{"compound": "amorphous Ga-Zn oxide (Ga:Zn = 1:2)", "system": "H atom (of a hydroxyl; nearest O at 0.996 and 1.73 Å; its O has Ga at 1.84 Å (which has 4 O), Ga at 1.88 Å (4 O)) at interstitial H (charge -1; as a hydroxyl; nearest metals Ga at 2.4 Å, Ga at 2.5 Å, Zn at 2.8 Å, Ga at 2.8 Å and Zn at 3.3 Å)", "method": "HSE06 on r2SCAN geometries", "remark": "such values missed their lab check, which had only other elements; a learned potential made the glass; it may ionize in a larger cell; metals trap two of the electrons, and in HSE06 such forms are almost never as stable as charge +1; includes a lasting rearrangement of the glass", "quadrupole coupling C_Q of ²H [MHz]": 0.206, "field-gradient asymmetry η": 0.10}
{"compound": "barium-doped Hf₀.₅Zr₀.₅O₂ in the polar Pca2_1 phase, Ba on 3.12% of cation sites with compensating V_O on 1.56% of O sites", "system": "(001) thin film under +2% biaxial strain, one quasirandom Zr₁₆Hf₁₅BaO₆₃ supercell", "method": "r2SCAN+rVV10", "mean polar displacement of the anions from their fluorite sites [Å]": 0.262}
{"compound": "excess argon atom in a-Ta₂N", "system": "averaged over cells", "method": "r²SCAN", "remark": "not checked against measurements; the glass itself settled at a site, which makes this unsure; the chain of hops may not join up in DFT; a most stable site has a host atom moved to another place, and a lower one may have been missed; leaves out a cell with no converged saddle; a learned potential made the glass", "zero-point correction to the activation energy of diffusion [eV]": 0.00}
{"compound": "H_i defect in amorphous In-Ga oxide, cation ratio In:Ga = 1:1", "system": "180-atom cell, configuration 8", "method": "r2SCAN + transition-state theory", "remark": "a learned potential made the glass; not checked against measurements", "ratio of the proton's diffusivity to the deuteron's (at 100 °C)": 2.2, "ratio of the proton's diffusivity to the deuteron's (at 200 °C)": 1.9, "ratio of the proton's diffusivity to the deuteron's (at 300 °C)": 1.8}
{"compound": "hydroxylated monoclinic HfO₂(1̄11) with 2.3 terminal and 2.3 bridging OH/nm²", "system": "reaction O-H* + O-Zr(C5H5)(NMe2)2* → (O)2Zr(C5H5)(NMe2)* + HNMe2 (later ligand exchange; following O-H* + ZrCp(NMe2)3 → O-Zr(C5H5)(NMe2)2* + HNMe2; the grafted Zr is bonded to two O of the surface), slab model with a 1.31 nm² lateral cell", "method": "HSE06-D3(BJ)//r2SCAN+rVV10", "remark": "not checked against measurements", "reaction energy (to the separated products) [eV]": 1.43, "reaction energy (to the separated products, at the best site found) [eV]": 0.97, "reaction energy (to the adsorbed products, before desorption) [eV]": 0.87, "desorption energy of the gaseous product [eV]": 0.56}
{"compound": "amorphous TiSi₂O₆ network", "system": "one CH4 molecule, at one cell's bottleneck, in a ring of 4 Ti, 4 Si and 8 O atoms, centred 1.79 Å from the nearest atom of the undisturbed glass, closest contact H to O 2.20 Å", "method": "PBE0-D3(BJ) on r2SCAN+rVV10 geometries", "remark": "not checked against measurements; a learned potential made the glass; bonds of the glass change", "barrier to permeation (highest point of the easiest path through the glass, relative to the free gas) [eV]": 1.79, "barrier to diffusion (highest point of the easiest path through the glass, relative to the lowest site) [eV]": 2.15}
{"compound": "intermediate of the gas-phase protolysis Ru(CH3)Cp(CO)2 + CH3CH2OH → Ru(CH3CH2O)Cp(CO)2 + CH4", "system": "singlet, in which the incoming O or N is bound to a CO's carbon, off the path", "method": "PW6B95-D3(BJ)//ωB97X-D3(BJ)", "remark": "not checked against measurements", "enthalpy at 298 K relative to the separated reactants [kJ/mol]": 46.2}
{"compound": "adatom-reconstructed clean Si(111)-2×2", "system": "reaction GeH3CH3(g) → GeH2CH3* + H* (dissociative adsorption; GeH2CH3 goes to the Si rest atom and H to the Si adatom) at an adatom and the nearest rest atom (bare Si and bare Si), slab model with a 1.54 nm² lateral cell", "method": "r2SCAN+rVV10", "Ge-Si distance at the transition state (a bond that the reaction forms) [Å]": 2.87, "H-Si distance at the transition state (a bond that the reaction forms) [Å]": 1.77, "Ge-H distance at the transition state (a bond that the reaction breaks) [Å]": 1.78, "lower bound on the transition state's imaginary frequency [cm-1]": 352}
{"compound": "hafnon (HfSiO₄)", "system": "vacancy–fluorine complex (VO–FO), charge -2, spin 1/2, about Cs symmetry, nucleus: O with 1 Si at 1.75 Å and 2 Hf at 2.08 to 2.20 Å, 3.91 Å from the atom with the most spin, mean of 2 alike", "method": "PBEsol on HSE06 geometries", "isotropic ¹⁷O hyperfine coupling a [MHz]": -25.7, "axial ¹⁷O hyperfine coupling b (A∥ = a + 2b) [MHz]": -1.41, "net spin on the atom (in its Voronoi cell) [electrons]": 0.016}
{"compound": "amorphous LaAlO3", "system": "one H2O molecule, at one cell's lowest site, centred 2.41 Å from the nearest atom of the undisturbed glass, closest contact H to O 1.53 Å", "method": "rev-vdW-DF2 on r2SCAN+rVV10 geometries", "remark": "not checked against measurements; a learned potential made the glass; for the intact gas, which may also react with the glass", "solution energy (from the free gas, negative if bound) [eV]": -0.96}
{"compound": "CH₃CNCH₃* → CH₃NCCH₂* + H* on the Al-terminated Ni₂Al₃(101̄1) surface", "method": "rev-vdW-DF2", "remark": "this method missed its lab check", "activation barrier from the adsorbed reactant [eV]": 1.15}
{"compound": "[Fe(C₄H₄O₆)(OH)(H₂O)₃]- (solvent: water)", "system": "distorted trigonal bipyramidal, quintet, ligand bound by 1 carboxyl O, protonated at alcohol O ×2; ligand, in any protonation state: L-tartrate", "method": "ωB97M-V/SMD//B3LYP-D4 with no outer waters", "Wiberg bond order from Fe to the ligand's carboxyl O": 0.21, "Wiberg bond order from Fe to hydroxide": 0.40, "lowest Wiberg bond order from Fe to water": 0.13, "highest Wiberg bond order from Fe to water": 0.16}
{"compound": "gas-phase dissociation Te(tBu)Cl⁻ → Te(tBu) + Cl⁻", "method": "ωB97M-V//ωB97X-D3(BJ)", "remark": "not checked against measurements", "dissociation energy at 0 K [eV]": 0.63}
{"compound": "wurtzite GaN", "space_group": "P63mc", "system": "F on N's site next to F on N's site, charge +1, spin 1/2, about C1 symmetry, nucleus: Ga with 3 N at 1.97 to 1.99 Å and 1 Ga at 2.51 Å, 3.13 Å from the atom with the most spin", "method": "PBEsol on HSE06 geometries", "remark": "this charge is never the stable one", "net spin on the atom (in its Voronoi cell) [electrons]": 0.059}
{"compound": "monoclinic ZrO2", "space_group": "P21/c", "system": "Mg on Zr's site next to Si on Zr's site, charge -1, spin 1/2, about C1 symmetry, nucleus: O with 3 Zr at 2.06 to 2.18 Å, 2.51 Å from the atom with the most spin", "method": "r2SCAN on HSE06 geometries", "remark": "this charge is never the stable one; the sign means little, as η is near 1", "quadrupole coupling eQVzz/h of ¹⁷O [MHz]": -1.35}
{"compound": "(001) SrTiO₃/SrHfO₃ perovskite SL", "system": "alternating 1 and 3 cation layers, stress-free, SG Pc (No. 7), pseudocubic a ≤ b, single-domain, T = 0 K, clamped lattice", "method": "DFT-LDA", "remark": "not checked against measurements; the cell is polar, so this may be a frozen ferroelectric's response; omits the quantum motion that keeps real SrTiO3 non-polar", "permittivity between fields of ±1 MV/cm (normal to the layers)": 37.7, "polarization induced by 1 MV/cm (normal to the layers, in the stiffer sense) [μC/cm²]": 3.24, "energy density stored at 1 MV/cm (normal to the layers, in the stiffer sense) [J/cm³]": 1.61, "polarization induced by 1 MV/cm (normal to the layers, in the softer sense) [μC/cm²]": 3.26, "energy density stored at 1 MV/cm (normal to the layers, in the softer sense) [J/cm³]": 1.63}
{"compound": "C-type Dy₂O₃", "system": "lithium replacing dysprosium (LiDy), site 8a, first coordination shell 6 × O, average site–O distance 2.28 Å", "method": "r2SCAN with HSE06 band edges", "remark": "the host's gap may be too narrow; the carriers probably lie mostly on the host's atoms; 4f levels left out", "transition level above valence band (+2/+1) [eV]": 0.93, "transition level below conduction band (+2/+1) [eV]": 4.53}
{"compound": "RuO₂", "space_group": "P4₂/mnm", "system": "bound Ar–vacancy pair, with the vacancy on the O site,", "method": "RPBE on rescaled r2SCAN geometries", "remark": "not checked against measurements; run without spin, though r2SCAN would give the crystal moments; the small cell strains the interstitial, raising its energy", "log10 of the vacancies per host atom needed to trap half of the Ar (100 °C)": -62.9, "log10 of the vacancies per host atom needed to trap half of the Ar (400 °C)": -34.9, "log10 of the vacancies per host atom needed to trap half of the Ar (800 °C)": -21.9}
{"compound": "surface reaction BH₃_ads → BH₂_ads + H_ads on Mo(110) with 6.2 × 10¹⁴ cm⁻² of preadsorbed I", "system": "slab area 1.12 × 10⁻¹⁴ cm² per cell", "method": "harmonic transition-state theory on rev-vdW-DF2", "remark": "this method missed its lab check on clean surfaces' barriers; any barrier to entering the layer is left out", "log10 of the reaction probability per collision from the gas (300 °C, if the layer doesn't block it)": 0.0}
{"compound": "Pb monomer on Rh(110)", "method": "r2SCAN+rVV10", "remark": "this method missed its lab check on metal adatoms; the slab's magnetism may be an artefact", "adsorption energy from the free atom (negative if bound) [eV]": -5.003}
{"compound": "β-Ga₂O₃", "space_group": "C2/m", "system": "nitrogen–germanium complex (NO–GeGa), charge +1, spin 1/2, on the Ga site with 4 O at a mean 1.84 Å and the O site with 3 Ga at a mean 1.87 Å, about C1 symmetry, nucleus: Ga with 4 O at 1.82 to 1.87 Å, 3.39 Å from the atom with the most spin", "method": "DD-PBE0 on HSE06 geometries", "quadrupole coupling eQVzz/h of ⁶⁹Ga [MHz]": -16.7, "net spin on the atom (in its Voronoi cell) [electrons]": -0.001}
{"compound": "zinc-blende-type ZnO alloyed with In, with cation-site fractions of 8.33% In and 4.17% compensating vacancies", "system": "unstressed, disorder represented by a single Zn₄₂In₄O₄₈ quasirandom cell", "method": "DFT-LDA", "remark": "not checked against measurements", "lattice constant a [Å]": 4.507}
{"compound": "a-InGaO (In:Ga = 1:2)", "system": "O atom (neighbours Ga at 1.90 Å (which has 4 O), Ga at 1.97 Å (5 O), In at 2.20 Å (5 O), In at 2.24 Å (6 O); 2.45 Å from the defect) at an O vacancy holding one H (charge +1; as H on metal; the missing O was bonded to 1 In and 2 Ga; nearest metals Ga at 1.7 Å, In at 2.0 Å, Ga at 2.6 Å, Ga at 3.3 Å and In at 3.4 Å)", "method": "LAK ΔSCF on r2SCAN geometries", "remark": "not checked against measurements; a learned potential made the glass; without the cell's charged background, about 0.2 eV higher per unit of positive charge", "core-level O 1s binding-energy shift (relative to its element's mean in the defect-free film) [eV]": 0.60}
{"compound": "amorphous SiO₂ surface model (OH coverage = 4.1 nm⁻²)", "system": "band of the umbrella of CH3 bonded to N (2 modes per cell) at the reacting site before the step O-H* + (O)2Hf(NEtMe)2* → (O)3Hf(NEtMe)* + HNEtMe (earlier: Hf(NEtMe)4 binds at O-H and loses NEtMe as HNEtMe, then the grafted group loses NEtMe as HNEtMe to another O-H), computational cell 1.5 nm² in area", "method": "GGA-PBEsol", "remark": "not checked against measurements; one small patch, and a learned potential made the glass; rough, from few k-points", "infrared intensity (per cell, summed over both in-plane directions) [km/mol]": 9.5}